Computed values

Q: What does LAK on r²SCAN geometries give for an O atom (bonded to 1 In, 1 Ga and 1 Zn; 2.98 Å from the defect) at an O vacancy holding one H (charge -1; as H on metal; the missing O was bonded to 1 In, 2 Ga and 1 Zn; nearest metals Ga at 2.0 Å, Zn at 2.0 Å, Ga at 2.2 Å, In at 2.4 Å and Zn at 3.3 Å) in InGaZnO4 in the amorphous phase (remark: such values missed their lab check; a learned potential made the glass; it may ionize in a larger cell; metals trap two of the electrons, and in HSE06 such forms are almost never as stable as charge +1)?
A: The nuclear quadrupole coupling constant C_Q of ¹⁷O is 4.15 MHz.